Crystal & Space group & System & Functional & Remark & Result \\
\hline
surface of amorphous HfO$_2$, initially bare, where 0.8 O per nm² are each replaced by 2 Br & - & recoil ejection of Br from the surface, Br sitting 0.40 Å below the top atom, 2-fold coordinated to substrate Hf, kicked straight out along the normal, lateral cell area 1.19 nm², 0 K & r²SCAN & not checked against measurements; a learned potential made the glass & vertical dissociation energy for removing a neutral bromine atom at fixed geometry 5.24 eV \\
HfSiO4 & I41/amd & Fe on Si's site & HSE & a charge may not be stable; a further charge may be stable; this method missed its lab check & most positive stable charge state 2 e \\
protolytic cleavage of a ligand from MoBr$_4$ by HN(CH$_3$)$_2$ yielding Mo(N(CH$_3$)$_2$)Br$_3$ and HBr in the gas phase & - & - & transition-state theory with Eckart tunneling on ωB97M-V//ωB97X-D3(BJ) & this method missed its lab check on rates & base-10 logarithm of the high-pressure-limit probability of reaction per collision at 100 °C -8.8; base-10 logarithm of the high-pressure-limit probability of reaction per collision at 200 °C -7.9; base-10 logarithm of the high-pressure-limit probability of reaction per collision at 300 °C -7.3; base-10 logarithm of the high-pressure-limit probability of reaction per collision at 400 °C -6.9 \\
GaN(0001) with three NH$_2$ and one NH$_3$ per four top-layer Ga atoms, one on each & - & etch step *Ga + *NH2 + HF(g) + HF(g) → *Ga-F + HF(g) + NH3(g) (HF turning NH2 into NH3, with a second HF as the proton's relay), lateral cell area of 1.05 nm² & transition-state theory on RPBE//r²SCAN+rVV10 & not checked against measurements; a barrierless path may exist; a higher saddle may lie on the way; the polar slab has an unscreened field; the saddle covers only a later part of the step & log10 k$_{forward}$ (s⁻¹) from the initial state, 25 °C -18.5; log10 k$_{forward}$ (s⁻¹) from the initial state, 250 °C -5.2; log10 k$_{forward}$ (s⁻¹) from the initial state, 600 °C 1.8 \\
Ru(Me-amd)2(CO)2 adsorbed on Ru(0001) precovered with 5.0 H per nm² & - & 1.59 nm² cell, Me-amd: N,N'-dimethylacetamidinate & RPBE//rev-vdW-DF2 & the same calculation in rev-vdW-DF2 missed its lab check on clean surfaces; the search may have missed a lower arrangement of the layer & surface binding energy of the adsorbate, E$_b$ (negative if bound) -0.51 eV; ΔΔE_ads vs. clean surface (positive = weaker binding) 0.28 eV \\
(0001) face of β-Si$_3$N$_4$ bearing 6.0 NH$_2$ and 6.0 NH per 100 Å² & - & reaction N-SiH(NMe2)2* + N → N-Si(NMe2)2* + NH (hydrogen abstraction by a radical; following N-H* + SiH(NMe2)3 → N-SiH(NMe2)2* + HNMe2; the grafted Si is bonded to one NH of the surface), periodic cell with a 1.50 nm² cross section & HSE06-D3(BJ)//r²SCAN+rVV10 & - & theoretical HOMO–LUMO gap of the thin slab before reaction (including surface states) 4.17 eV; highest occupied level of the slab relative to the vacuum level before the reaction -5.00 eV; vacuum-referenced LUMO level of the slab prior to the reaction -0.83 eV; theoretical thin-slab band gap including surface states at the transition state 2.15 eV; theoretical E$_{gap}$ (thin slab, incl. surface states, after reaction, any gas product removed) 2.71 eV; energy of the slab's highest occupied state with respect to vacuum after reaction and desorption of any gaseous byproduct -4.31 eV \\
AlSb (F-43m) with Si replacing 3.12% of the Al atoms (5.4×10²⁰ cm⁻³) & - & periodic doping with neutral atoms, cell held at the pristine r2SCAN+rVV10 size and shape & r²SCAN & not checked against measurements & ⟨Δa/a⟩ expected on full cell relaxation -0.016 %; dopant lattice expansion coefficient β = (Δa/a)/N -0.30 Å3; theoretical energy gap change attributable purely to doping-induced lattice strain -0.001 eV \\
reaction AlH(N(CH3)2)2* → AlH(N(CH3)2)* + N(CH3)2* on Al-terminated Ni2Al3(10-11) & - & - & r²SCAN+rVV10//rev-vdW-DF2 & the same calculation in rev-vdW-DF2 missed its lab check & energy barrier for the surface reaction from the adsorbed initial state 0.72 eV; TS energy vs. gas-phase reactant -2.71 eV \\
amorphous In-Ga-Zn oxide (In:Ga:Zn = 1:4:1) & - & O atom (bonded to 1 In, 1 Ga and 2 Zn; 3.07 Å from the defect) at interstitial H (charge -1; as H on metal; nearest metals In at 1.7 Å, Ga at 2.6 Å, In at 2.7 Å, Ga at 2.8 Å and Zn at 2.8 Å) & LAK on r²SCAN geometries & such values missed their lab check; a learned potential made the glass; usually not the lowest form at this charge & NQCC C_Q for ¹⁷O 3.33 MHz \\
a bilayer of GaSe-type GaInS2 (S-Ga-In-S from the bottom) on GaSe-type GaInS2 (S-In-Ga-S from the bottom) midway between AbbA BccB and AbbA CaaC stacking & - & sites lettered from the bottom, anions in capitals & rev-vdW-DF2 & not checked against measurements & relative energy with respect to AbbA BccB stacking 17.10 meV per unit cell; interlayer distance between facing atomic planes 3.181 Å \\
gas-phase ion-pair formation e⁻ + LaCl2(NEt2) → LaCl(NEt2)⁺ (rearranged) + Cl⁻ + e⁻ & - & - & CCSD(T)//ωB97X-D3(BJ) & not checked against measurements & thermochemical reaction threshold ΔE(0 K) 6.81 eV \\
a-ZrSiO$_4$ & - & reaction Zr-O + NH3 → Zr-NH2 + H-O of one molecule with one Zr-O bond, in the cleavage product of an individual 1.98 Å Zr–O bond chosen for a low-lying transition state, target Zr bearing 6 O, departing O shared by 2 Zr, bridging angle 103° & r²SCAN+rVV10 & a learned potential made the glass; other bonds change too; the attacked bond doesn't fully break & leaving-group distance d(Zr–O_lg) at the attacked Zr 2.16 Å; r(Zr_attacked–N_molecule) 2.04 Å; interatomic distance between the reacting molecule's N and the migrating H 3.33 Å; O(leaving)–H(transferred) distance 0.98 Å \\
bixbyite indium oxide & - & substitutional selenium impurity at the oxygen site (SeO), net spin moment: 1 μB for charge +3, 0 μB for charge +2, metastable defect configuration for charge +3 & HSE & it has rearranged away from the named sites; one charge is never the lowest (negative U); such barriers missed their lab check, and real ones can be far lower & nonradiative electron capture barrier in the Marcus approximation, charge state +3 before capture 0.98 eV \\
cubic silicon carbide (SiC) & F$\bar{4}$3m & uniaxial tension along [100] superimposed on a constant hydrostatic tensile stress of 2 GPa, other stress components relaxed, stress and strain relative to the hydrostatic state & RPBE & - & true tensile stress at 15% strain 50.0 GPa; true tensile stress at 17.5% strain 57.5 GPa; true tensile stress at 20% strain 64.2 GPa; true tensile stress at 22.5% strain 70.1 GPa; true tensile stress at 25% strain 75.0 GPa; true tensile stress at 27.5% strain 78.8 GPa \\
EtOH adsorbed on hydroxylated α-Al2O3(1-102), with 4.1 terminal OH and 4.1 bridging OH per nm² & - & molecular adsorption, coverage 0.82 nm⁻² & r²SCAN+rVV10 & - & shortest bond from adsorbate O to surface Al 1.93 Å; shortest O-H···O hydrogen bond length, from the adsorbate's H to the acceptor 1.54 Å; largest change in O-H bond length on adsorption 0.064 Å; largest change in C-O bond length on adsorption 0.037 Å \\
diamond-cubic Ge & Fd-3m & Al on Ge's site next to In on Ge's site, net spin 0 μB at charge 0 and 1 μB at charge -1 & HISS + one-dimensional multiphonon theory with HSE06 coupling & the pair isn't bound at some charges; from an extrapolated curve; near or past the s-wave limit, so it only shows fast capture; such values missed their lab check badly, and real capture can be far faster & hole-capture cross section of the -1 charge state at room temperature, direct multiphonon process 2.8e-13 cm² \\
amorphous SiO2 with 4.1 OH per nm² & - & band of the O-H stretch of hydrogen-bonded OH bonded to Si (one mode per cell) at the reacting site before the step O-H* + O-HfI3* → (O)2HfI2* + HI (earlier: HfI4 binds at O-H and loses I as HI), 1.5 nm² cell & GGA-PBEsol & not checked against measurements; one small patch, and a learned potential made the glass; rough, from few k-points & IR band intensity per simulation cell (sum over both field directions parallel to the surface) 1700 km/mol \\
cubic BN (F-43m) with a 3.12% Si fraction on the N sublattice (2.7×10²¹ cm⁻³) & - & without spin-orbit coupling, r2SCAN cell size and shape kept as before doping, periodically spaced neutral dopants, local point group 3m & LAK on r²SCAN geometries & not checked against measurements; another form is close in energy, and other methods may prefer it & band velocity ratio to the undoped crystal, valence band, unfolded from the dopant superlattice, at the one-hole-per-dopant level 0.81; surviving spectral weight of the unfolded band (VB, at the energy for 1 hole/dopant) 66 %; Si character of the VB at the one-hole-per-dopant Fermi level 1.5 %; percentage of valence-band character on the replaced atom in the pristine host at the Fermi energy set by one hole per dopant 2.6 % \\
clean (111) surface of aluminum & - & surface Al atom (bonded to 6 Al, and to C and Co of the adsorbate; 0.3 Å above the adsorbate-free surface's top heavy atom) beside the adsorbed product of the step Co(C5H5)(CO)* → Co(C5H5)* + CO* (earlier: CoCp(CO)2 dissociates at its bond to CO), coverage = 0.91/nm2 & PBEsol ΔSCF on r²SCAN+rVV10 geometries & its lab check passed, but had no case like this; the product may have lower forms & Al 2p3/2 binding energy (referenced to the Fermi level, calibrated to one measured line) 72.81 eV; Al 2p3/2 chemical shift referenced to the substrate's own Al 2p3/2 line 0.17 eV \\
wurtzite AlN & P63mc & Hf on Al's site next to interstitial N, in its lowest form at each charge & r²SCAN & not checked against measurements & Ω$_{rel}$ for q = +1 with E$_F$ at the valence-band maximum 17.8 Å3; relaxation volume at charge +1, Fermi level at the bottom of the conduction band 24.5 Å3; change in formation energy per unit tensile biaxial strain in the (001) plane for charge state +1 with the Fermi level at the valence band maximum -373 meV/%; rate of change of the formation energy with uniaxial-stress tensile strain along [100], q = +1, Fermi energy at the valence band edge, lowest value over orientations -173 meV/%; maximum strain derivative of the defect formation energy over orientations, uniaxial tension along [100], charge state +1, Fermi level at the VBM -68 meV/% \\
a-Ga-Zn-O (cation ratio Ga:Zn = 1:1) & - & Ga atom (bonded to 4 O; 4.00 Å from the defect) at an O vacancy with one H 3.9 Å away (charge -1; as H on metal; the missing O was bonded to 3 Ga; the metals nearest to the vacant site are Ga at 1.3 Å, Ga at 1.5 Å, Zn at 1.8 Å, Zn at 3.2 Å and Zn at 3.3 Å) & LAK on r²SCAN geometries & such values missed their lab check; a learned potential made the glass; metals trap two of the electrons & ⁷¹Ga quadrupolar coupling constant C_Q 18.8 MHz \\
PtF_ads → Pt_ads + F_ads on the (111) surface of platinum & - & - & harmonic transition-state theory on rev-vdW-DF2 & this method missed its lab check on barriers & log10 of the forward rate constant in s⁻¹ at 200 °C 0.8; log10 of the forward rate constant in s⁻¹ at 300 °C 2.8; log10 of the forward rate constant in s⁻¹ at 400 °C 4.2; lg(k$_{rev}$/s⁻¹) at 300 °C, site-normalised, unit coverages 11.0 \\
SiH$_4$(ads) → SiH$_3$(ads) + H(ads) on Si-terminated tetragonal MoSi$_2$(112), (CH$_3$)$_3$CN-precovered at 2.4 nm⁻² & - & simulation cell of 1.65 nm² in the surface plane & rev-vdW-DF2 & not checked against measurements & ΔE$_r$ (each adsorbed species calculated separately) -0.80 eV \\
cubic carbon (C) & Fd$\bar{3}$m & boron–magnesium complex (BC–MgC), charge +1, spin 1, about C3v symmetry, nucleus: C with 4 C at 1.53 to 1.55 Å, 2.34 Å from the atom with the most spin, mean of 3 alike & HSE & - & ¹³C Fermi contact term a 11.6 MHz; dipolar ¹³C hyperfine coupling constant T (A∥ = a$_{iso}$ + 2T) 2.42 MHz; net spin within the atom's Voronoi cell 0.034 electrons; atomic s spin population ρ$_s$ (PAW sphere) 0.004 electrons; l = 1 component of the spin population in the atom's PAW sphere 0.023 electrons \\
metathesis reaction SiH$_2$I$_2$ + BBr$_3$ → SiHBrI$_2$ + BHBr$_2$ in the gas phase & - & - & ωB97X-D3(BJ) & - & R_Si–H (reacting bond in reactant 1) 1.48 Å; MBO of the reacting Si–H bond in reactant 1 0.94; Si Hirshfeld charge (first reactant) 0.24 e; length of the reacting B–Br bond in the second reactant 1.89 Å; B–Br Mayer bond order in the second reactant (reacting bond) 1.38; Hirshfeld charge at the B center of the second reactant 0.09 e \\
bare Cu2O(111) & - & ligand transfer O* + SOCl2 → O-SOCl* + Cl*, which hands Cl to a top Cu atom (originally bonded to 1 O), 1.24 nm² cell & r²SCAN+rVV10 & not checked against measurements; includes a rearrangement of the surface & reaction energy ΔE$_r$ from the isolated reactants to the product -2.94 eV \\
(100) face of bare copper & - & ordered monolayer of the carboxylic acid C12H22O2 (R-COOH → RCOO* + ½ H2, R = undec-10-enyl), molecular coverage 5.26 nm⁻², 2 per periodic cell & optB88-vdW on rev-vdW-DF2 geometries & not checked against measurements & ΔE$_{rxn}$ per molecule (vs uncoated surface + gas, negative if favourable) -2.26 eV \\
bare InP(110) & - & N atom (in C2H6N; bonded to 2 C, and to P of the surface) of reacted Sn(NMe2)4 (split into C6H18N3Sn (on In) and C2H6N (on P)), coverage 0.68 per nm² & r²SCAN ΔSCF on r²SCAN+rVV10 geometries & not checked against measurements; other products may be lower & N 1s binding energy shift with respect to N bound to 2 C and one Sn in gas-phase TDMASn 0.40 eV; initial-state term of the nitrogen 1s core-level shift (CLS), taking nitrogen bonded to 2 C and Sn in an isolated Sn[N(CH₃)₂]₄ molecule as zero 1.91 eV; final-state (screening) part of the N 1s shift relative to N bonded to 2 C and Sn in gaseous Sn(NMe2)4 -1.51 eV \\
CH3CH2OH adsorbed on Mo(110) precovered with 1.1 PhMe per nm² & - & simulation cell of 1.75 nm² in the surface plane & rev-vdW-DF2 & this method missed its lab check on clean surfaces; the clean surface's cell may differ in width & ΔΔE_ads vs. clean surface (positive = weaker binding) 0.09 eV \\
amorphous In-Zn oxide (In:Zn = 2:1) & - & In atom (bonded to 5 O; 3.09 Å from the defect) at an O vacancy holding one H (charge +1; as H on metal; the missing O was bonded to 3 In and 1 Zn; nearest metals In at 1.9 Å, In at 2.3 Å, In at 2.3 Å, Zn at 2.7 Å and In at 3.3 Å) & r²SCAN & not checked against measurements; a learned potential made the glass; without the cell's charged background, about 0.2 eV higher per unit of positive charge; with the core hole its sign may differ & In 1s binding energy shift in the initial-state approximation, relative to the In mean in the pristine film -0.12 eV; initial-state In 1s core-level binding energy shift relative to the same atom in the defect-free structure -0.14 eV \\
GaAlAs2 (P-4m2) with Mg on 12.5% of the Ga sites (1.4×10²¹ cm⁻³) & - & ordered alloy, periodic array of neutral dopants, at the undoped r2SCAN lattice, no spin-orbit coupling & HSE06 on r²SCAN geometries & not checked against measurements & band velocity at E$_F$ normalised to the undoped value after correction for band folding by the dopant array 0.93; Fermi-surface spectral weight of the unfolded band 85 %; fraction of the band's weight on magnesium at the Fermi surface 1.3 %; percentage contribution of the replaced atom to the undoped band at the Fermi level 1.9 % \\
dissociative electron capture by gaseous ScCl$_3$(AsH$_3$) to form atomic chlorine and ScCl$_2$(AsH$_3$)⁻ (a loose cluster of fragments) & - & - & ωB97M-V//ωB97X-D3(BJ) & not checked against measurements & thermochemical reaction threshold ΔE(0 K) 4.17 eV \\